Simulation summary

Compound  System  Theory  Remark  Harmonic normal-mode frequency [cm⁻¹]
alpha-cristobalite SiO2 (101) surface carrying 4.9 × 10¹⁴ single silanols/cm²  band of the O-H stretch of hydrogen-bonded OH bonded to Si (one mode per cell) at the reacting site after the step In-O-H* + HfCl4 → In-O-HfCl3* + HCl (earlier: InMe3 binds at O-H and loses Me as CH4, then H2O replaces the grafted group's Me with OH, releasing CH4 (twice)), 1.6 nm² cell  rev-vdW-DF2  such values missed their lab check in r2SCAN+rVV10; the product may have lower forms  3125